First-principles data

1. Mg2Si [P4/nmm]: DFT (r2SCAN) electrons per atom (filled shells, Si 3p) 4.4, band centre from the Fermi level (filled shells, Si 3p) -2.35 eV
2. tetragonal Ga2 Sb1 Y1 [P4/mmm]: DFT (r2SCAN) electrons per atom (filled shells, Sb 5s) 1.5, band centre from the Fermi level (filled shells, Sb 5s) -9.57 eV, electrons per atom (filled shells, Sb 5p) 3.2, band centre from the Fermi level (filled shells, Sb 5p) -3.46 eV
3. orthorhombic C1 Ni1 O3 [Pnma]: r2SCAN+U electrons per atom (filled shells, Ni 3d) 8.2, band centre from the valence band top (filled shells, Ni 3d) -2.80 eV, electrons per atom (filled shells, C 2p) 1.4, band centre from the valence band top (filled shells, C 2p) -6.83 eV, electrons per atom (filled shells, O 2p) 4.8, band centre from the valence band top (filled shells, O 2p) -3.97 eV
4. Sr6FeN5 [P63/mcm]: DFT (r2SCAN) electrons per atom (filled shells, Fe 3d) 6.2, band centre from the valence band top (filled shells, Fe 3d) -3.41 eV, electrons per atom (filled shells, N 2p) 4.7, band centre from the valence band top (filled shells, N 2p) -2.21 eV
5. tetragonal Ag1 Cu1 La4 [P4/mmm]: DFT (r2SCAN) electrons per atom (filled shells, Ag 4d) 9.7, band centre from the Fermi level (filled shells, Ag 4d) -5.08 eV
6. trigonal Bi1 Nb6 S8 [P-3]: DFT (r2SCAN) electrons per atom (filled shells, Bi 6s) 1.9, band centre from the Fermi level (filled shells, Bi 6s) -11.12 eV, electrons per atom (filled shells, Bi 6p) 2.7, band centre from the Fermi level (filled shells, Bi 6p) -2.55 eV, electrons per atom (filled shells, Nb 4d) 4.2, band centre from the Fermi level (filled shells, Nb 4d) -3.13 eV
7. Ca2PtCuN [P4/mmm]: DFT (r2SCAN) electrons per atom (filled shells, Pt 5d) 9.6, band centre from the Fermi level (filled shells, Pt 5d) -2.41 eV, electrons per atom (filled shells, Cu 3d) 9.5, band centre from the Fermi level (filled shells, Cu 3d) -3.23 eV, electrons per atom (filled shells, N 2p) 4.8, band centre from the Fermi level (filled shells, N 2p) -3.16 eV
8. orthorhombic Co1 Te4 V1 [Pmn21]: r2SCAN+rVV10 electrons per atom (filled shells, Co 3d) 8.0, band centre from the Fermi level (filled shells, Co 3d) -1.87 eV, electrons per atom (filled shells, V 3d) 3.9, band centre from the Fermi level (filled shells, V 3d) -1.70 eV, electrons per atom (filled shells, Te 5s) 1.9, band centre from the Fermi level (filled shells, Te 5s) -11.36 eV
9. triclinic Cl6 Cs2 Hg1 Zn2 [P-1]: r2SCAN+rVV10 electrons per atom (filled shells, Cl 3p) 5.7, band centre from the valence band top (filled shells, Cl 3p) -2.01 eV
10. orthorhombic Ca2 N1 Tl1 [Cmcm]: DFT (r2SCAN) electrons per atom (filled shells, Tl 6s) 1.5, band centre from the Fermi level (filled shells, Tl 6s) -6.31 eV, electrons per atom (filled shells, Tl 6p) 2.2, band centre from the Fermi level (filled shells, Tl 6p) -1.74 eV, electrons per atom (filled shells, N 2p) 4.8, band centre from the Fermi level (filled shells, N 2p) -1.39 eV
11. monoclinic F1 O4 Os1 Rb1 [C2/m]: DFT (r2SCAN) electrons per atom (filled shells, F 2p) 5.7, band centre from the valence band top (filled shells, F 2p) -0.80 eV
12. tetragonal Mn2 Nb1 Zr1 [P4/mmm]: DFT (r2SCAN) electrons per atom (filled shells, Zr 4d) 3.2, band centre from the Fermi level (filled shells, Zr 4d) -1.68 eV, electrons per atom (filled shells, Nb 4d) 4.5, band centre from the Fermi level (filled shells, Nb 4d) -2.24 eV, electrons per atom (filled shells, Mn 3d) 5.7, band centre from the Fermi level (filled shells, Mn 3d) -2.47 eV